Computed values

Compound  Case  Theory  Remark  Electric field across the film thickness (negative when opposing the polarisation) [MV/cm]
shorted VN/BaTiO3/VN ferroelectric capacitor (tetragonal P4mm film, all layers (001)-oriented)  16 cation planes thick, ending in TiO2 below and BaO above, rock-salt VN strained to fit the film, abrupt single-domain model, polarized away from the top interface  r²SCAN+rVV10  not checked against measurements; carriers spilled into the film in r2SCAN+rVV10, so barriers and fields reflect a pinned band edge, not the interface  1.1
orthorhombic (Pca2_1) HfO2(001) ferroelectric capacitor with Zr-terminated ZrB2(0001) electrodes at zero bias  sharp-interface monodomain model, 8 cation planes, ZrB2 (AlB2 prototype) strained to the film's in-plane cell, cubic fluorite reference for P  LDA on r²SCAN+rVV10 geometries  not checked against measurements  -3.1
hexagonal wurtzite Al0.86B0.14N(0001) slab between the Nb-terminated (111) surfaces of two NbN electrodes shorted together  film thickness 8 cation layers, ordered zigzag chains of the minor cation, B1-NbN constrained to the film's in-plane lattice, one domain  RPBE on r²SCAN+rVV10 geometries  not checked against measurements; an electrode reconstructed; an interface reacted  2.4
(001)-oriented polar orthorhombic Hf0.5Zr0.5O2 (space group Pca2_1) between short-circuited (110)-oriented tungsten electrodes  8 cation planes thick, ordered alloy, bcc W strained to fit the film, abrupt single-domain model, polarization counted from cubic fluorite, with 1/6 O removed for each outermost cation at its top interface, polarized toward the top interface  LDA on r²SCAN+rVV10 geometries  not checked against measurements  1.7
a shorted capacitor of polar (Pca21) Hf0.5Zr0.5O2 (111) between Pt(111) electrodes  6 cation planes thick, ordered alloy, fcc Pt strained to fit the film, abrupt single-domain model, polarization counted from cubic fluorite, with 1/2 N added for each outermost cation at its top interface, polarized toward the top interface  LDA on r²SCAN+rVV10 geometries  not checked against measurements; an electrode reconstructed  -1.8
shorted MIM capacitor with a wurtzite Al0.67Sc0.33N(0001) dielectric and Mo(110) electrodes  8 cation planes thick, ordered alloy with zigzag chains of the rarer cation, bcc Mo strained to fit the film, abrupt single-domain model, with 1/3 N added for each outermost cation at its top interface, polarized toward the top interface  PBEsol on r²SCAN+rVV10 geometries  not checked against measurements  2.8
orthorhombic (Pca2_1) Hf0.5Zr0.5O2(001) ferroelectric capacitor with O-terminated IrO2(100) electrodes at zero bias  8 cation planes thick, ordered alloy, rutile IrO2 strained to fit the film, abrupt single-domain model, polarization counted from cubic fluorite, with 1/2 O added for each outermost cation at its top interface, polarized toward the top interface  RPBE on r²SCAN+rVV10 geometries  not checked against measurements; an electrode reconstructed  3.9
shorted SrRuO3(001)/PbTiO3(001)/SrRuO3(001) MFM stack (tetragonal P4mm ferroelectric, RuO2 electrode termination)  film of 17 cation layers ending in PbO, SrRuO3 (cubic perovskite) electrodes matched to the film's in-plane lattice, ideal abrupt monodomain model, La substituted for every terminal cation at the top interface, polarized toward the bottom interface  RPBE on r²SCAN+rVV10 geometries  not checked against measurements; sensitive to spin; carriers spilled into the film in r2SCAN+rVV10, so barriers and fields reflect a pinned band edge, not the interface  -2.2
a shorted capacitor of tetragonal (P4mm) BaTiO3 (001) between NiO2-ended LaNiO3(001) electrodes  17 cation planes thick, ending in BaO, cubic perovskite LaNiO3 strained to fit the film, abrupt single-domain model  self-consistent HSE06 on r²SCAN+rVV10 geometries  not checked against measurements; sensitive to spin; a band edge is near the Fermi level in r2SCAN+rVV10, so carriers may spill into the film; a hybrid is unreliable in the metal  -3.5